Simulation summary

B1 MgO, S_O, charge +1, spin 1/2, about D2h symmetry; r2SCAN on HSE06 geometries; summed spin population Σρ(Mg) 0.02 electrons; summed spin population Σρ(O) 0.59 electrons; summed spin population Σρ(S) 0.39 electrons